DFT results

compound	space group	theory	reflectance dip wavelength [nm]	R at the reflectance dip [%]
tetragonal PdRh₃Sc₄	P4/mmm	r2SCAN	430	27